At the DFT (r2SCAN) level, the (001) surface of Ir4ZnB3 (Pmmm) shows a surface formation energy of 1.5 J/m^2.